Simulation summary

Within r2SCAN meta-GGA, a Zn atom (bonded to 4 O; 2.33 Å from the defect) at interstitial H (charge -1; as a hydroxyl; nearest metals Zn at 2.3 Å, In at 2.4 Å, Zn at 2.4 Å, Zn at 2.5 Å and Zn at 2.8 Å) in amorphous InGaZnO4 (remark: such values missed their lab check; a learned potential made the glass; it may ionize in a larger cell; metals trap two of the electrons, and in HSE06 such forms are almost never as stable as charge +1; includes a lasting rearrangement of the glass) is found to have a ⁶⁷Zn quadrupolar coupling constant C_Q of 28.3 MHz and an asymmetry parameter of the nuclear quadrupole interaction of 0.44.